First-principles data

| Formula | Symmetry | System | Theory | Result |
|---|---|---|---|---|
| trigonal Be₃Hg₃SeTe₅ | P3m1 | uniaxial [0001] strain of +2% | MS-B86bl | strain energy Es 3.229 meV per atom; σ_uniaxial (tensile > 0) 1.851 GPa |
| tetragonal Cu₃Ag intermetallic | I4/mmm | - | r2SCAN meta-GGA | ΔHf 0.1 eV/atom |
| tetragonal V₂C (divanadium carbide) | I4/mcm | fixed V₂B cell | rev-vdW-DF2 | near-Fermi-level density of states (DOS, window half-width ≈ 0.2 eV) 0.568 states/eV per atom |
| tetragonal GeI₆K₂ | I4/m | - | DFT (PBEsol) | min. optical phonon freq. at Γ (imag. as negative) 26.50 1/cm |